Calculated properties

STaTe₃Zr (#156), -3% biaxial strain in the (0001) plane by rVV10 → mean atomic volume 26.4 A^3/atom
Hf2MoPb (P4/mmm) by HSE06 → theoretical energy band gap 0.00 eV
In3Ga2P4As (I-4m2) by PET-OMAD-S+D3(BJ) (machine-learned potential) → elastic constant C44 42.37 GPa, polycrystalline Poisson's ratio ν (Hill average) 0.305, calculated Vickers hardness (empirical relation) 4.920 GPa, polycrystalline longitudinal sound velocity 4.854 km s⁻¹, isotropic aggregate V_S 2.573 km s⁻¹, Debye temperature from elastic constants 300.9 K
PtS₆TiV (#8), -3% biaxial strain in the (010) plane, other dimensions held by r2SCAN+rVV10 → net spin moment 0.11 Bohr magnetons per atom